Calculated properties

oxygen vacancy in amorphous indium–gallium–zinc oxide (In:Ga:Zn atomic ratio 1:1:2) by HISS (remark: a learned potential made the glass; not checked against measurements) => site-to-site spread (SD) of the lowest single-jump vacancy barrier, q = +2 0.35 eV
fluorine incorporated in place of oxygen in an amorphous oxide of In, Ga and Zn in the atomic ratio 2:2:1 by HISS (remark: a learned potential made the glass; not checked against measurements; a lower hop is often missed; one hop doesn't show how mobile it is) => standard deviation across sites of the lowest single-hop activation energy of F, charge +1 0.49 eV
interstitial F in amorphous In-Ga-Zn oxide (In:Ga:Zn = 1:4:1) by DFT (r2SCAN) (remark: a learned potential made the glass; not checked against measurements; a lower hop is often missed; one hop doesn't show how mobile it is) => standard deviation across sites of the lowest single-hop activation energy of F, charge -1 0.43 eV
Cl_O defect in a-Ga-Zn-O (Ga/Zn = 1/1) by hybrid DFT (HSE06) (remark: a learned potential made the glass; not checked against measurements; a lower hop is often missed; one hop doesn't show how mobile it is) => standard deviation across sites of the lowest single-hop activation energy of Cl, charge +1 0.57 eV
O interstitial in amorphous In-Zn-O (In:Zn = 1:1) by HSE06 (relaxed in HSE06) (remark: a learned potential made the glass; not checked against measurements; it may sooner change its charge at most sites; a lower hop is often missed) => standard deviation over sites of the lowest single-hop barrier (charge 0, the O-O bond passes to another pair of O) 0.13 eV
interstitial H in amorphous In-Ga-Sn-Zn oxide (In:Ga:Sn:Zn = 2:1:1:2) by DD-PBE0 (remark: a learned potential made the glass; not checked against measurements; only 9 of 18 sites gave a value; in r2SCAN it would probably ionise first at some sites; a larger cell would probably lower r2SCAN's barrier at most sites) => standard deviation across sites of the minimum activation energy for a single hop of H from a metal to a hydroxyl, in the -1 charge state 0.37 eV
H interstitial in amorphous In-Nb-O (In:Nb = 5:1) by DFT (r2SCAN) (remark: a learned potential made the glass; not checked against measurements; in r2SCAN it would probably ionise first at some sites) => standard deviation over sites of the lowest single-hop migration barrier for H moving between metal atoms, charge state -1 0.34 eV
F_O defect in a-In-Zn-O (In/Zn = 2/1) by DFT (r2SCAN) (remark: a learned potential made the glass; not checked against measurements; a lower hop is often missed; one hop doesn't show how mobile it is; the sites that gave a value needn't be typical) => standard deviation across sites of the lowest single-hop activation energy of F, charge +1 0.31 eV
F interstitial in amorphous Ga-Zn-O (Ga:Zn = 1:5) by hybrid DFT (HSE06) (remark: a learned potential made the glass; not checked against measurements; a lower hop is often missed; one hop doesn't show how mobile it is) => standard deviation across sites of the lowest single-hop activation energy of F, charge -1 0.30 eV
interstitial F in amorphous In-Ga-Zn oxide (In:Ga:Zn = 3:1:2) by HISS (remark: a learned potential made the glass; not checked against measurements; a lower hop is often missed; one hop doesn't show how mobile it is) => standard deviation across sites of the lowest single-hop activation energy of F, charge -1 0.52 eV
F on O's site in amorphous In-Ga-Zn oxide (In:Ga:Zn = 1:3:2) by DD-PBE0 (remark: a learned potential made the glass; not checked against measurements; a lower hop is often missed; one hop doesn't show how mobile it is; the sites that gave a value needn't be typical) => standard deviation across sites of the lowest single-hop activation energy of F, charge +1 0.45 eV
V_O in a-InGaZnO4 (cooling rate 270 K/ps) by DFT (r2SCAN) (remark: a learned potential made the glass; not checked against measurements) => site-to-site spread (SD) of the lowest single-jump vacancy barrier, q = +2 0.25 eV